DFT results

[HISS] rhombohedral Ti₂VMo₂ (R-3m) (remark: without LO-TO splitting): highest Γ-point phonon frequency = 273 cm⁻¹
[PET-OMAD-S (machine-learned potential)] cubic NbCoCuAl (F-43m): vL (polycrystal) = 5.529 km/s, polycrystalline transverse sound velocity = 2.392 km/s, ΘD (elastic) = 340.4 K
[GGA-PBEsol] cubic ordered PtAl₀.₂₅Ga₀.₇₅Ge (P-43m), +2% uniaxial strain along [001], other dimensions held: density of states within about 0.4 eV of the Fermi energy = 0.318 states/eV per atom, E_strained − E_unstrained = 3.360 meV/atom, uniaxial tensile stress (negative in compression) = 3.073 GPa
[HSE12s] BaMgB2O5 (C2), +1% biaxial strain in the (100) plane, other dimensions held (remark: without LO-TO splitting): highest Γ-point phonon frequency = 1419 cm⁻¹
[HSE06 hybrid DFT] tetragonal YScSi (P4/nmm): volume per atom = 23 A^3/atom
[GGA-PBEsol] orthorhombic Rb₂PdOSe (Imm2): average electron effective mass = 0.89 m0
[DFT-LDA] orthorhombic CaPbHf₂O₆ (Imm2): enthalpy of formation = -3.4 eV/atom
[SG4] ScAu4 (I4/m), +2.4% uniaxial strain along [110]: lowest zone-center optical phonon frequency (negative if imaginary) = 78.51 cm⁻¹
[r2SCAN meta-GGA] L12 TiPd3 (Pm-3m), -1.5% uniaxial strain along [111] (remark: without LO-TO splitting): highest Γ-point phonon frequency = 223 cm⁻¹
[GGA-PBEsol] cubic CsKHgTe (F-43m): volume per atom = 39 A^3/atom
[HSE06 hybrid DFT] orthorhombic FeNi₅ (Cmmm) (remark: without LO-TO splitting): highest Γ-point phonon frequency = 283 cm⁻¹
[GGA-PBEsol] tetragonal CsRbCaF₄ (I4mm): enthalpy of formation = -3.2 eV/atom